Calculated properties

Li2AgCl3 (C2/m) by DFT-PBE => theoretical density 3.316 g/cm^3, mean nearest-neighbor separation 2.604 Å, lattice constant a 6.543 Å, lattice parameter b 11.31 Å, lattice constant c 6.554 Å, β (conventional cell) 109.7 deg
fluorite O2Zr by DFT-PBE => theoretical density 6.163 g/cm^3, mean nearest-neighbor separation 2.209 Å, lattice constant a 5.102 Å, shortest Zr–X distance (X any atom) 2.209 Å [experiment: density 5.9 g/cm³ (cubic, stabilised with CaO), a = 5.08 Å (fluorite)]
ordered Mg0.5Cd0.5Te (I-42d, #122) by DFT-PBEsol => theoretical density 4.822 g/cm^3, mean nearest-neighbor separation 2.792 Å, lattice constant a 6.457 Å, lattice constant c 12.95 Å, shortest Cd–X distance (X any atom) 2.811 Å
MoNbO8TiW (Pm, #6) by DFT-PBEsol => theoretical density 6.889 g/cm^3, mean nearest-neighbor separation 1.956 Å, lattice constant a 4.838 Å, lattice parameter b 2.819 Å, lattice constant c 9.696 Å, β (conventional cell) 91.25 deg
ClO4SmY2 (P4/mmm, #123) by DFT-PBE => theoretical density 5.032 g/cm^3, mean nearest-neighbor separation 2.373 Å, lattice constant a 3.939 Å, lattice constant c 9.094 Å, Sm-site bond length averaged over the 8 nearest neighbours 2.444 Å
BiCa2O6Ta (I4/m, #87) by DFT (LDA) => theoretical density 6.904 g/cm^3, mean nearest-neighbor separation 2.094 Å, lattice constant a 5.707 Å, lattice constant c 8.360 Å, Ca-site bond length averaged over the 4 nearest neighbours 2.463 Å
HgPbSeTe (R3m, #160) by DFT-PBEsol => theoretical density 6.872 g/cm^3, mean nearest-neighbor separation 2.787 Å, lattice constant a 4.640 Å, lattice constant c 23.89 Å, Pb-site bond length averaged over the 4 nearest neighbours 2.987 Å
NiPdPt2Si4 (Pm, #6) by DFT-r2SCAN => theoretical density 9.722 g/cm^3, mean nearest-neighbor separation 2.374 Å, lattice constant a 5.453 Å, lattice parameter b 3.521 Å, lattice constant c 5.939 Å, β (conventional cell) 90.08 deg
Al3As3N4Sb2 (P3m1, #156) by rev-vdW-DF2 => theoretical density 5.142 g/cm^3, mean nearest-neighbor separation 2.124 Å, lattice constant a 3.139 Å, lattice constant c 22.91 Å, average distance from the As site to its first coordination shell 2.707 Å
HfMg2O6Zr (Fm-3m, #225) by DFT-PBEsol => theoretical density 5.161 g/cm^3, mean nearest-neighbor separation 2.190 Å, lattice constant a 8.109 Å, Mg-site bond length averaged over the 12 nearest neighbours 2.867 Å
Mg3NiO8Si2 (Pmc2_1, #26) by DFT-PBEsol => theoretical density 3.662 g/cm^3, mean nearest-neighbor separation 1.760 Å, lattice constant a 5.966 Å, lattice parameter b 4.757 Å, lattice constant c 10.09 Å, Ni-site bond length averaged over the 6 nearest neighbours 2.104 Å
O3SiSn (Cm, #8) by DFT-PBEsol => theoretical density 4.840 g/cm^3, mean nearest-neighbor separation 1.798 Å, lattice parameter b 2.786 Å, lattice constant c 6.873 Å, β (conventional cell) 91.06 deg
Li4O4V (I-4, #82) by DFT-PBEsol => theoretical density 2.130 g/cm^3, mean nearest-neighbor separation 1.824 Å, lattice constant a 6.863 Å, lattice constant c 4.725 Å, Li-site bond length averaged over the 3 nearest neighbours 1.897 Å
Sb2Se3 (Immm) by DFT-PBEsol => theoretical density 6.384 g/cm^3, mean nearest-neighbor separation 2.859 Å, lattice constant a 3.891 Å, lattice parameter b 5.817 Å, lattice constant c 22.09 Å, Se-site bond length averaged over the 6 nearest neighbours 2.939 Å [experiment: Sb2Se3 (orthorhombic, Pnma): density 5.8 g/cm³]
Zn2SSe (P3m1), P3m1 order with 38% unlike pairs by DFT-PBE => theoretical density 4.590 g/cm^3, mean nearest-neighbor separation 2.394 Å, lattice constant a 3.950 Å, lattice constant c 25.89 Å
Ca2MnO6V (P4/mmm, #123) by DFT-PBE => theoretical density 4.298 g/cm^3, mean nearest-neighbor separation 2.033 Å, lattice constant a 3.808 Å, lattice constant c 7.512 Å, Mn-site bond length averaged over the 6 nearest neighbours 1.897 Å
LiSbSe2 (Cm, #8) by DFT-PBEsol => theoretical density 5.162 g/cm^3, mean nearest-neighbor separation 2.646 Å, lattice constant a 5.675 Å, lattice parameter b 5.655 Å, lattice constant c 5.748 Å, β (conventional cell) 91.18 deg
BaO6SnZr2 (P4/mmm, #123) by DFT-PBEsol => theoretical density 6.158 g/cm^3, mean nearest-neighbor separation 2.246 Å, lattice constant a 4.162 Å, lattice constant c 8.318 Å, Ba-site bond length averaged over the 12 nearest neighbours 2.952 Å
Li2NbO6V (R-3, #148) by DFT-PBEsol => theoretical density 4.299 g/cm^3, mean nearest-neighbor separation 1.904 Å, lattice constant a 5.093 Å, lattice constant c 13.09 Å, V-site bond length averaged over the 6 nearest neighbours 1.866 Å
Co2Mo (Fd-3m, #227) by DFT-PBE => theoretical density 9.786 g/cm^3, mean nearest-neighbor separation 2.476 Å, lattice constant a 6.621 Å, Mo-site bond length averaged over the 16 nearest neighbours 2.775 Å
Cl3HRb4 (I4/mmm, #139) by DFT-PBEsol => theoretical density 2.789 g/cm^3, mean nearest-neighbor separation 3.165 Å, lattice constant a 6.455 Å, lattice constant c 25.68 Å
ordered Hf0.5Ti0.5N (P4/mmm, #123) by DFT-PBEsol => theoretical density 10.09 g/cm^3, mean nearest-neighbor separation 2.184 Å, lattice constant a 3.096 Å, lattice constant c 4.368 Å, Ti-site bond length averaged over the 6 nearest neighbours 2.188 Å
InN3Sc2 (I4/mmm, #139) by DFT-PBE => theoretical density 5.657 g/cm^3, mean nearest-neighbor separation 2.238 Å, lattice constant a 3.236 Å, lattice constant c 13.84 Å, In-site bond length averaged over the 6 nearest neighbours 2.318 Å
HfTlAlP2 (P-4m2) by DFT-PBEsol => theoretical density 6.375 g/cm^3, mean nearest-neighbor separation 2.627 Å, lattice constant a 4.042 Å, lattice constant c 7.522 Å, P-site bond length averaged over the 4 nearest neighbours 2.530 Å